Crystal	System	Method	Remark	Result
a-InGaZnO4	Zn atom (bonded to 4 O at 1.94 to 2.08 Å), defect-free, melt-quenched sample 3	r²SCAN	such values missed their lab check; a learned potential made the glass	⁶⁷Zn quadrupolar coupling constant C_Q 14.7 MHz; EFG tensor asymmetry 0.64
amorphous In-Ga-Zn-O (In:Ga:Zn = 1:3:6)	Zn atom (bonded to 4 O; 2.46 Å from the defect) at interstitial H (charge +1; as a hydroxyl; nearest metals Zn at 2.4 Å, Zn at 2.5 Å, Zn at 2.7 Å, Ga at 2.9 Å and In at 2.9 Å)	LAK on r2SCAN geometries	such values missed their lab check; a learned potential made the glass	⁶⁷Zn quadrupolar coupling constant C_Q 14.1 MHz
amorphous Ga-Zn-O with Ga:Zn = 1:5	Zn atom (bonded to 3 O; 3.76 Å from the defect) at interstitial H (charge +1; as a hydroxyl; nearest metals Ga at 2.3 Å, Zn at 2.6 Å, Ga at 2.7 Å, Zn at 2.9 Å and Zn at 3.1 Å)	HSE06 on r2SCAN geometries	such values missed their lab check; a learned potential made the glass	⁶⁷Zn quadrupolar coupling constant C_Q 50.0 MHz
amorphous In-Zn-O with In:Zn = 1:3	Zn atom (bonded to 4 O at 1.99 to 2.10 Å), defect-free, melt-quenched sample 4	HSE06 on r2SCAN geometries	such values missed their lab check; a learned potential made the glass	⁶⁷Zn quadrupolar coupling constant C_Q 20.3 MHz
amorphous In-Ga-Zn-O (In:Ga:Zn = 1:1:4)	Zn atom (bonded to 4 O; 3.66 Å from the defect) at an O vacancy holding one H (charge -1; as H on metal; the missing O was bonded to 2 Ga and 1 Zn; nearest metals Ga at 1.8 Å, Zn at 1.9 Å, Ga at 2.7 Å, Ga at 3.1 Å and Ga at 3.4 Å)	r²SCAN	such values missed their lab check; a learned potential made the glass; it may ionize in a larger cell; metals trap two of the electrons, and in HSE06 such forms are almost never as stable as charge +1	⁶⁷Zn quadrupolar coupling constant C_Q 22.6 MHz; EFG tensor asymmetry 0.46
amorphous In-Ga-Zn-O (In:Ga:Zn = 1:1:2)	Zn atom (bonded to 3 O and 1 H; to 4 O without the defect; 1.94 Å from the defect) at an O vacancy holding one H (charge -1; as H on metal; the missing O was bonded to 2 In and 2 Zn; nearest metals Zn at 1.6 Å, In at 1.9 Å, Zn at 2.3 Å, In at 2.8 Å and Zn at 3.5 Å)	r²SCAN	such values missed their lab check; a learned potential made the glass; metals trap two of the electrons, and in HSE06 such forms are almost never as stable as charge +1	⁶⁷Zn quadrupolar coupling constant C_Q 33.0 MHz; EFG tensor asymmetry 0.26
amorphous In-Ga-Zn-O (In:Ga:Zn = 2:1:2)	Zn atom (bonded to 5 O; 3.81 Å from the defect) at an O vacancy (charge +2; the missing O was bonded to 2 In and 2 Zn; nearest metals In at 2.4 Å, Zn at 2.7 Å, In at 2.8 Å, Zn at 3.2 Å and In at 3.6 Å)	LAK on r2SCAN geometries	such values missed their lab check; a learned potential made the glass; includes a lasting rearrangement of the glass	⁶⁷Zn quadrupolar coupling constant C_Q -18.0 MHz
amorphous In-Ga-Zn-O (In:Ga:Zn = 2:1:1)	Zn atom (bonded to 4 O; 3.94 Å from the defect) at an O vacancy holding two H (charge 0; as two H on metals; the missing O was bonded to 4 In; nearest metals In at 1.9 Å, In at 2.4 Å, In at 2.6 Å, In at 3.5 Å and In at 3.6 Å)	LAK on r2SCAN geometries	such values missed their lab check; a learned potential made the glass; includes a lasting rearrangement of the glass	⁶⁷Zn quadrupolar coupling constant C_Q 19.6 MHz
amorphous In-Zn oxide (In:Zn = 1:5)	Zn atom (bonded to 4 O; 3.44 Å from the defect) at an O vacancy holding one H (charge +1; as H on metal; the missing O was bonded to 4 Zn; nearest metals Zn at 2.0 Å, Zn at 2.1 Å, Zn at 2.2 Å, Zn at 2.6 Å and Zn at 3.6 Å)	r²SCAN	such values missed their lab check; a learned potential made the glass; includes a lasting rearrangement of the glass	⁶⁷Zn quadrupolar coupling constant C_Q 47.9 MHz; EFG tensor asymmetry 0.17
amorphous In-Ga-Zn-O (In:Ga:Zn = 4:2:3)	Zn atom (bonded to 5 O; 3.33 Å from the defect) at an O vacancy holding one H (charge -1; as H on metal; the missing O was bonded to 2 In and 1 Zn; nearest metals In at 1.7 Å, In at 2.1 Å, Zn at 2.1 Å, In at 3.4 Å and In at 3.5 Å)	LAK on r2SCAN geometries	such values missed their lab check; a learned potential made the glass; metals trap two of the electrons, and in HSE06 such forms are almost never as stable as charge +1	⁶⁷Zn quadrupolar coupling constant C_Q 20.6 MHz
amorphous In-Ga-Zn-O (In:Ga:Zn = 1:2:1)	Zn atom (bonded to 4 O; 2.35 Å from the defect) at interstitial H (charge +1; as a hydroxyl; nearest metals Zn at 2.4 Å, Ga at 2.4 Å, In at 2.4 Å, Ga at 2.8 Å and In at 2.8 Å)	r²SCAN	such values missed their lab check; a learned potential made the glass	⁶⁷Zn quadrupolar coupling constant C_Q -24.4 MHz; EFG tensor asymmetry 0.52
amorphous In-Ga-Zn oxide (In:Ga:Zn = 2:1:3)	Zn atom (bonded to 5 O at 1.97 to 2.48 Å), defect-free, quenched sample 2	r²SCAN	such values missed their lab check; a learned potential made the glass	⁶⁷Zn quadrupolar coupling constant C_Q 16.1 MHz; EFG tensor asymmetry 0.32